{"compound": "Hf6Zn6N(100) surface", "space_group": "Fd-3m, No. 227", "method": "DFT (r2SCAN)", "WF [eV]": 4.2}
{"compound": "ScTi2Mo2Ru2", "space_group": "R-3m", "system": "(10-17) surface", "method": "DFT (r2SCAN)", "WF [eV]": 4.4}
{"compound": "Ca2NiPdGe2(001) surface", "space_group": "P-4m2, No. 115", "system": "no spin", "method": "DFT (r2SCAN)", "WF [eV]": 2.1}
{"compound": "La2Ir2O7", "space_group": "Cmc21", "system": "(010) surface", "method": "DFT (r2SCAN)", "WF [eV]": 4.9}
{"compound": "CsGa3Th3Te3", "space_group": "P-31m", "system": "(0001) surface", "method": "r2SCAN+rVV10", "WF [eV]": 2.7}
{"compound": "HfTiCu(10-13) surface", "space_group": "P63/mmc, No. 194", "method": "DFT (r2SCAN)", "WF [eV]": 3.7}
{"compound": "RbK2Pt8(10-12) surface", "space_group": "P63/mmc, No. 194", "method": "DFT (r2SCAN)", "WF [eV]": 3.6}
{"compound": "ordered Ta1.5Nb0.5Si(112) surface", "space_group": "Cmmm, No. 65", "method": "DFT (r2SCAN)", "WF [eV]": 4.2}
{"compound": "Hf5TiC6(131) surface", "space_group": "C2/m, No. 12", "method": "DFT (r2SCAN)", "WF [eV]": 4.2}
{"compound": "ScNi3(11-20) surface", "space_group": "R-3m, No. 166", "method": "DFT (r2SCAN)", "WF [eV]": 4.1}
{"compound": "Ca2NiSi3(112) surface", "space_group": "Fddd, No. 70", "system": "no spin", "method": "DFT-PBEsol", "WF [eV]": 3.8}
{"compound": "Mg2Zr3N5(110) surface", "space_group": "I4/mmm, No. 139", "method": "DFT (r2SCAN)", "WF [eV]": 2.5}